Simulation summary

| Formula | System | Functional | Remark | Infrared intensity (per cell, field normal to the surface) [km/mol] |
|---|---|---|---|---|
| a-SiO2 (4.1 OH/nm²) | band of the symmetric C-H stretch of CH3 bonded to C (the lower in wavenumber of 2 such; one mode per cell) at the reacting site before the step (O)2Hf(NEtMe)2* + H2O → (O)2Hf(NEtMe)(OH)* + HNEtMe (earlier: Hf(NEtMe)4 binds at O-H and loses NEtMe as HNEtMe, then the grafted group loses NEtMe as HNEtMe to another O-H), 1.5 nm² supercell | rev-vdW-DF2 | not checked against measurements; one small patch, and a learned potential made the glass | 9.8 |